formula & system & theory & remark & standard Gibbs energy change at 25 °C [kJ mol⁻¹] \\
\hline
aqueous conversion of [Y(C4H3O6)(H2O)6] (capped square antiprismatic, singlet, ligand bound by 1 alcohol O and 2 carboxyl O, protonated at alcohol O) to [Y(C4H3O6)(H2O)4] (capped trigonal prismatic, singlet, ligand bound by 1 alcohol O and 2 carboxyl O, protonated at alcohol O) & balanced by liquid water; ligand, in any protonation state: L-tartrate & r2SCAN-D4/SMD//B3LYP-D4 with no outer waters & not checked against measurements & -6.7 \\
the aqueous conversion of [Nb(C6H4O2)(C6H5O2)(OH)2(H2O)] (octahedral, singlet, ligand bound by 3 phenolic O, protonated at phenolic O) to [NbO(C6H5O2)2(OH)(H2O)] (octahedral, singlet, ligand bound by 2 phenolic O and 1 phenolic OH, protonated at coordinated phenolic O and phenolic O) & balanced by liquid water; ligand, in any protonation state: catecholate & ωB97M-V/SMD//B3LYP-D4 with 12 explicit outer waters and a learned potential's vibrations & not checked against measurements; unsure by about 10 kJ/mol & 16.0 \\
aqueous conversion of [Zn(C6H6NO6)(H2O)2]⁻ (octahedral, singlet, ligand bound by 1 amine N and 3 carboxyl O) to [Zn(C6H6NO6)(H2O)3]⁻ (octahedral, singlet, ligand bound by 1 amine N and 2 carboxyl O) & balanced by liquid water; ligand, in any protonation state: nitrilotriacetate & ωB97M-V/SMD//B3LYP-D4 with 12 explicit outer waters and a learned potential's vibrations & not checked against measurements; unsure by about 10 kJ/mol & 2.0 \\
aqueous conversion of [La(C2H4NO2)2(H2O)5]⁺ (capped square antiprismatic, singlet, ligand bound by 2 amine N and 2 carboxyl O) to [La(C2H4NO2)2(H2O)6]⁺ (capped square antiprismatic, singlet, ligand bound by 1 amine N and 2 carboxyl O) & balanced by liquid water; ligand, in any protonation state: glycinate & r2SCAN-D4/SMD//B3LYP-D4 with no outer waters & not checked against measurements & 8.1 \\
aqueous conversion of [Zr(C6H10NO4)(OH)(H2O)2] (capped octahedral, singlet, ligand bound by 2 alcohol O, 1 amine N and 1 carboxyl O) to [Zr(C6H11NO4)(OH)2(H2O)] (pentagonal bipyramidal, singlet, ligand bound by 1 alcohol O, 1 alcohol OH, 1 amine N and 1 carboxyl O, protonated at coordinated alcohol O) & balanced by liquid water; ligand, in any protonation state: bicinate & r2SCAN-D4/SMD//B3LYP-D4 with no outer waters & not checked against measurements & 0.7 \\
aqueous conversion of [ScF3(OH)(H2O)2]⁻ (distorted octahedral, singlet) to [ScF3(OH)]⁻ (tetrahedral, singlet) & mass-balanced with liquid-phase water & LC-ωPBE-D3(BJ)/SMD//B3LYP-D4 with no outer waters & not checked against measurements & -0.9 \\
aqueous conversion of [Cr(C4H5O6)(H2O)4]²⁺ (octahedral, quartet, ligand bound by 1 alcohol OH and 1 carboxyl O, protonated at alcohol O, carboxyl O and coordinated alcohol O) to [Cr(C4H5O6)(H2O)5]²⁺ (octahedral, quartet, ligand bound by 1 carboxyl O, protonated at alcohol O ×2 and carboxyl O) & balanced by liquid water; ligand, in any protonation state: L-tartrate & PBE0-D3(BJ)/SMD//B3LYP-D4 with no outer waters & not checked against measurements & -2.9 \\
the aqueous conversion of [As(PO4)(OH)2]²⁻ (trigonal pyramidal, singlet, ligand bound by 1 phosphoryl O) to [AsO(HPO4)(OH)]²⁻ (trigonal pyramidal, singlet, ligand bound by 1 phosphoryl O, protonated at phosphoryl O) & balanced by liquid water; ligand, in any protonation state: phosphate & ωB97M-V/SMD//B3LYP-D4 with 12 explicit outer waters and a learned potential's vibrations & not checked against measurements; unsure by about 10 kJ/mol & 19.0 \\
aqueous conversion of [B(H3SiO4)2(OH)] (trigonal planar, singlet, ligand bound by 2 O, protonated at O ×6) to [B(H3SiO4)2(OH)(H2O)] (tetrahedral, singlet, ligand bound by 2 O, protonated at O ×6) & balanced by liquid water; ligand, in any protonation state: silicate & LC-ωPBE-D3(BJ)/SMD//B3LYP-D4 with no outer waters & not checked against measurements & 25.3 \\
aqueous conversion of [Ba(C6H4O2)(OH)(H2O)6]⁻ (distorted capped square antiprismatic, singlet, ligand bound by 2 phenolic O) to [Ba(C6H4O2)(OH)(H2O)5]⁻ (dodecahedral, singlet, ligand bound by 2 phenolic O) & balanced by liquid water; ligand, in any protonation state: catecholate & ωB97M-V/SMD//B3LYP-D4 with no outer waters & not checked against measurements & 4.0 \\
aqueous conversion of [ReO3(C2HO4)(H2O)2] (distorted octahedral, singlet, ligand bound by 1 carboxyl O, protonated at carboxyl O) to [ReO3(C2HO4)(H2O)] (octahedral, singlet, ligand bound by 2 carboxyl O, protonated at carboxyl O) & balanced by liquid water; ligand, in any protonation state: oxalate & ωB97M-V/SMD//B3LYP-D4 with no outer waters & not checked against measurements & -15.3 \\
the aqueous conversion of [Hg(C2H4NO2)2(H2O)2] (distorted octahedral, singlet, ligand bound by 2 amine N and 2 carboxyl O) to [Hg(C2H4NO2)2(H2O)] (seesaw, singlet, ligand bound by 2 amine N and 1 carboxyl O) & balanced by liquid water; ligand, in any protonation state: glycinate & LC-ωPBE-D3(BJ)/SMD//B3LYP-D4 with no outer waters & not checked against measurements & -3.9 \\
aqueous conversion of [Cr(C6H6O7)(H2O)4]⁺ (octahedral, quartet, ligand bound by 1 alcohol O and 1 carboxyl O, protonated at carboxyl O ×2) to [Cr(C6H6O7)(H2O)3]⁺ (octahedral, quartet, ligand bound by 1 alcohol OH and 2 carboxyl O, protonated at carboxyl O and coordinated alcohol O) & balanced by liquid water; ligand, in any protonation state: citrate & PBE0-D3(BJ)/SMD//B3LYP-D4 with no outer waters & not checked against measurements & -14.0 \\
aqueous conversion of [Fe(C6H4O2)(OH)(H2O)2]⁻ (trigonal bipyramidal, quintet, ligand bound by 2 phenolic O) to [Fe(C6H4O2)(OH)(H2O)3]⁻ (octahedral, quintet, ligand bound by 2 phenolic O) & balanced by liquid water; ligand, in any protonation state: catecholate & ωB97M-V/SMD//B3LYP-D4 with 12 explicit outer waters and a learned potential's vibrations & not checked against measurements; unsure by about 10 kJ/mol & 7.0 \\
aqueous conversion of [Cu(C5H8NO2)(H2O)4]⁺ (octahedral, doublet, ligand bound by 1 amine N and 1 carboxyl O) to [Cu(C5H8NO2)(H2O)3]⁺ (square pyramidal, doublet, ligand bound by 1 amine N and 1 carboxyl O) & balanced by liquid water; ligand, in any protonation state: L-prolinate & PBE0-D3(BJ)/SMD//B3LYP-D4 with no outer waters & not checked against measurements & -4.3 \\
aqueous conversion of [TeO(H2PO4)2(OH)3]⁻ (octahedral, singlet, ligand bound by 2 phosphoryl O, protonated at phosphoryl O ×4) to [Te(HPO4)(H2PO4)(OH)4]⁻ (octahedral, singlet, ligand bound by 2 phosphoryl O, protonated at phosphoryl O ×3) & balanced by liquid water; ligand, in any protonation state: phosphate & r2SCAN-D4/SMD//B3LYP-D4 with no outer waters & not checked against measurements & 3.7 \\
aqueous conversion of [Sn(C2O4)2(H2O)2] (octahedral, singlet, ligand bound by 4 carboxyl O) to [Sn(C2O4)2(H2O)3] (pentagonal bipyramidal, singlet, ligand bound by 4 carboxyl O) & balanced by liquid water; ligand, in any protonation state: oxalate & PBE0-D3(BJ)/SMD//B3LYP-D4 with no outer waters & not checked against measurements & 17.2 \\
aqueous conversion of [Ni(C6H18N4)(H2O)2]²⁺ (octahedral, triplet, ligand bound by 4 amine N) to [Ni(C6H18N4)(H2O)]²⁺ (square pyramidal, triplet, ligand bound by 4 amine N) & balanced by liquid water; ligand, in any protonation state: triethylenetetramine & ωB97M-V/SMD//B3LYP-D4 with no outer waters & not checked against measurements & 11.0 \\
the aqueous conversion of [Sn(C2H8N2)(OH)]⁺ (distorted trigonal pyramidal, singlet, ligand bound by 2 amine N) to [Sn(C2H8N2)(OH)(H2O)]⁺ (seesaw, singlet, ligand bound by 2 amine N) & balanced by liquid water; ligand, in any protonation state: ethylenediamine & ωB97M-V/SMD//B3LYP-D4 with no outer waters & not checked against measurements & 5.9 \\
aqueous conversion of [Co(C2O4)(OH)(H2O)3] (octahedral, singlet, ligand bound by 2 carboxyl O) to [Co(C2O4)(OH)(H2O)3] (octahedral, quintet, ligand bound by 2 carboxyl O) & ligand, in any protonation state: oxalate & r2SCAN-D4/SMD//B3LYP-D4 with no outer waters & not checked against measurements & 24.6 \\
the aqueous conversion of [Ce(C4H4O6)(OH)(H2O)5] (distorted pentagonal bipyramidal, doublet, ligand bound by 1 carboxyl O, protonated at alcohol O ×2) to [Ce(C4H4O6)(OH)(H2O)4] (dodecahedral, doublet, ligand bound by 1 alcohol OH and 2 carboxyl O, protonated at alcohol O and coordinated alcohol O) & balanced by liquid water; ligand, in any protonation state: L-tartrate & r2SCAN-D4/SMD//B3LYP-D4 with no outer waters & not checked against measurements; Ce's f orbital was held fixed, which can move it by several kJ/mol & 4.4 \\
aqueous conversion of [V(C2H6O7P2)(H2O)4]⁺ (octahedral, triplet, ligand bound by 2 phosphoryl O, protonated at alcohol O and phosphoryl O ×2) to [V(C2H6O7P2)(H2O)5]⁺ (octahedral, triplet, ligand bound by 1 phosphoryl O, protonated at alcohol O and phosphoryl O ×2) & balanced by liquid water; ligand, in any protonation state: 1-hydroxyethane-1,1-diphosphonate & PBE0-D3(BJ)/SMD//B3LYP-D4 with no outer waters & not checked against measurements & 22.6 \\
the aqueous conversion of [Bi(NH3)3(H2O)5]³⁺ (distorted dodecahedral, singlet) to [Bi(NH3)3(H2O)2]³⁺ (square pyramidal, singlet) & balanced by liquid water & r2SCAN-D4/SMD//B3LYP-D4 with no outer waters & not checked against measurements & 2.6 \\
aqueous conversion of [Mn(C3H4N2)2(H2O)5]²⁺ (pentagonal bipyramidal, sextet, ligand bound by 2 ring N, protonated at ring N ×2) to [Mn(C3H4N2)2(H2O)4]²⁺ (octahedral, sextet, ligand bound by 2 ring N, protonated at ring N ×2) & balanced by liquid water; ligand, in any protonation state: pyrazole & ωB97M-V/SMD//B3LYP-D4 with no outer waters & not checked against measurements & -21.0 \\